DFT results

Crystal, Space group, Functional, Remark, ΔE_mix vs. Pm-3m Fe3Ge and Pm-3m Fe3Ga [meV atom⁻¹]
GaFe6Ge, Fm-3m, LAK, doubtful: it includes the strain energy of another functional's geometry, -0.261